Computed values

Compound & Space group & Theory & Result \\
\hline
Tl$_{2}$PbIn$_{2}$Br$_{6}$ & No. 12 & r2SCAN+rVV10 & electron effective mass in a direction tilted 4 degrees from the a axis 0.32 m_0; electron mass transverse to that direction 0.39 m_0 \\
LiCaN & No. 62 & DFT-r2SCAN & nitrogen 2p occupation number per atom 4.9; centre of gravity of the occupied N 2p states with respect to the top of the valence band -0.80 eV \\
HfNb$_{4}$Ir$_{5}$ & No. 123 & DFT-r2SCAN & worst-axis ρ$_{0λ}$ 8.97 ×10⁻¹⁶ Ω m² \\
Tl$_{2}$PbMnBr$_{6}$ & No. 148 & DFT-HSE06 & computed bandgap 3.5 eV \\
La$_{2}$NiRh & No. 225 & DFT-r2SCAN & 450 nm reflectance 49 %; 550 nm reflectance 56 %; 633 nm reflectance 55 %; 650 nm reflectance 56 % \\
TiGeSb & No. 129 & DFT-r2SCAN & density of electronic states at ε$_{F}$ 0.41 per eV per atom \\
Ti$_{2}$PdPtSn$_{2}$ & No. 6 & DFT-r2SCAN & average net Bader charge per Ti atom 1.51 e; average net Bader charge per Pd atom -1.48 e; average net Bader charge per Pt atom -1.89 e; average net Bader charge per Sn atom 0.18 e \\
Hf$_{2}$PtAu$_{3}$ & No. 99 & DFT-r2SCAN & absorptive part ε$_{2}$ of the interband dielectric function averaged from 800 to 2500 nm 12 \\
Li$_{3}$CuO$_{2}$ & No. 72 & DFT-r2SCAN & shortest Cu–O bond length 1.85 angstrom; shortest Li–O bond length 1.96 angstrom \\
Ca$_{3}$Te$_{2}$S & No. 164 & r2SCAN+SOC & magnitude of the valence-band spin splitting 0.00 meV; coefficient α of the SOC-induced valence-band spin splitting 0.00 eV Å; magnitude of the conduction-band spin splitting 0.00 meV; spin-splitting strength α in the conduction band 0.00 eV Å \\
titanium diphosphide (TiP$_{2}$) & No. 140 & DFT-r2SCAN & interband contribution to ε$_{2}$ at 3 eV 15; interband contribution to ε$_{2}$ at 5 eV 16 \\
Pd$_{4}$Cu$_{2}$Au$_{5}$ & No. 12 & DFT-r2SCAN & first-neighbor distance r(Pd–Pd) 2.62 angstrom; shortest Pd–Cu bond length 2.67 angstrom; shortest Pd–Au bond length 2.70 angstrom \\
CaLaCo4Si2 & P-6m2 & DFT-r2SCAN & volume scaling exponent of the magnetic moment 0.72; modulus of hydrostatic compression 85.8 GPa \\
Ag$_{3}$InGa$_{3}$ & No. 194 & DFT-r2SCAN & zz component of the Ag electric-field-gradient tensor in its principal axis system 1.21 ×10²¹ V/m²; Ag quadrupolar asymmetry parameter η$_{Q}$ 0.92; zz component of the In electric-field-gradient tensor in its principal axis system -8.12 ×10²¹ V/m²; In quadrupolar asymmetry parameter η$_{Q}$ 0.00; magnitude of C$_{Q}$(In) 152 MHz; highest nuclear quadrupole resonance frequency of indium 25.3 MHz \\
CoInAl$_{4}$ & No. 51 & DFT-r2SCAN & shortest Co–Al bond length 2.35 angstrom; shortest Co–In bond length 2.57 angstrom \\
Mg2Pt2Ga3 & C2/m & DFT-r2SCAN & elastic modulus c$_{11}$ 165 GPa; elastic modulus c$_{12}$ 70.8 GPa; elastic modulus c$_{13}$ 65.3 GPa; elastic modulus c$_{22}$ 202 GPa; elastic modulus c$_{23}$ 93.5 GPa; elastic modulus c$_{33}$ 176 GPa \\